DFT results

1. In3P2Sb [#119], neutral vacant Sb site (VSb), relative to the pure elements, supercell of 30 atoms: PBE+D3(BJ) (remark: doubtful: it includes the strain energy of another functional's geometry) formation energy 0.89 eV
2. TiSn2Se6 [R-3], neutral Li interstitial, 36-atom cell, from the pure elements: optB88-vdW (remark: doubtful: it includes the strain energy of another functional's geometry) formation energy -2.10 eV
3. Cd2SeTe [R3m], neutral Cd vacancy (next to 1 Se and 3 Te), 28-atom cell, from the pure elements: vdW-DF (remark: doubtful: it includes the strain energy of another functional's geometry) formation energy 1.52 eV
4. CuAu-type In0.5Ga0.5As, neutral In antisite on the Ga site (InGa), relative to the pure elements, supercell of 32 atoms: MACE-MPA-0 (machine-learned potential) formation energy 0.18 eV
5. W3TaSi8 [#47], neutral vacant W site (VW) (site 1 of 2), relative to the pure elements, supercell of 24 atoms: DFT (LDA) (remark: doubtful: it includes the strain energy of another functional's geometry) formation energy 4.14 eV
6. ZnMnS2 [#8], neutral native Zn interstitial (Zn_i), relative to the pure elements, supercell of 32 atoms: DFT-PBE formation energy 1.99 eV
7. PtHfSi [#216], neutral vacant Pt site (VPt), relative to the pure elements, supercell of 24 atoms: PBEsol+SOC formation energy 3.04 eV
8. NbP [P-6m2], neutral Nb interstitial, 36-atom cell, P-rich: WC (remark: doubtful: it includes the strain energy of another functional's geometry) formation energy 7.54 eV
9. NiYO3 [#62], neutral vacant O site (VO) (5-fold site), relative to the pure elements, supercell of 40 atoms: DFT-PBE formation energy 2.37 eV
10. In4PAs2Sb [#65], neutral native P interstitial (P_i), relative to the pure elements, supercell of 32 atoms: DFT-PBE (remark: doubtful: it includes the strain energy of another functional's geometry) formation energy 1.48 eV
11. TiHf2NbO8 [Pmmm], neutral Ti-on-Hf antisite (site 1 of 2), 36-atom cell, from the pure elements: SevenNet-0 (machine-learned potential) formation energy 1.19 eV
12. AlNb2C MAX phase [#194], neutral native C interstitial (C_i), relative to the pure elements, supercell of 32 atoms: PET-MAD-S 1.6 (machine-learned potential) formation energy 0.62 eV
13. C15 V2Ta [#227], neutral vacant Ta site (Va_Ta), 24-atom cell, Ta-rich growth conditions: DFT-PBEsol formation energy 5.71 eV
14. NbGe2 [#153], neutral vacant Nb site (VNb), 27-atom cell, Nb-rich growth conditions: PET-MAD-S 1.6 (machine-learned potential) formation energy 2.83 eV
15. rutile-type RuO2, neutral vacant O site (VO), 24-atom cell, Ru-rich growth conditions: DFT-PBEsol formation energy 2.22 eV
16. Co2CaAs2 [#139], neutral vacant Co site (VCo), relative to the pure elements, supercell of 25 atoms: DFT-PBE (remark: doubtful) formation energy 0.23 eV
17. VNbTa2Ti2C6 [#38], neutral vacant C site (Va_C) (site 3 of 6), relative to the pure elements, supercell of 24 atoms: PET-OMat-S (machine-learned potential) formation energy 0.40 eV
18. MoS2, neutral Mo-on-S antisite in a sheet, 36-atom cell, S-rich: DFT (r2SCAN) formation energy 8.15 eV
19. SnSTe [#156], neutral H in an interstitial position (H_i), relative to the pure elements, supercell of 24 atoms: PBE+D3(BJ) formation energy 0.53 eV
20. elpasolite InAgCs2Cl6, neutral native In interstitial (In_i), relative to the pure elements, supercell of 30 atoms: DFT-PBE (remark: doubtful: it includes the strain energy of another functional's geometry) formation energy 2.40 eV
21. Na6Cl5Br [P2/m], neutral Na vacancy (site 4 of 4), 24-atom cell, from the pure elements: rSCAN (remark: doubtful: it includes the strain energy of another functional's geometry) formation energy 5.22 eV
22. Pt2Y [Fd-3m], neutral Pt-on-Y antisite, 24-atom cell, Y-rich: MACE-MPA-0 (machine-learned potential) formation energy 3.03 eV
23. ZrHf3S5Se3 [#8], neutral Se antisite on the S site (SeS) (site 2 of 5), relative to the pure elements, supercell of 24 atoms: SevenNet-l3i5+D3(BJ) (machine-learned potential) formation energy 0.55 eV
24. Sn3HfO8 [#47], neutral vacant Sn site (VSn) (site 3 of 3), relative to the pure elements, supercell of 24 atoms: SevenNet-0 (machine-learned potential) formation energy 11.73 eV